First-principles data

Within DFT-r2SCAN, Mn3Co20B6 [Fm-3m] is found to have a 1D u_rms(Mn) at 298 K of 0.075 Å, a 1D u_rms(Co) at 298 K of 0.065 Å and a 1D u_rms(B) at 298 K of 0.076 Å.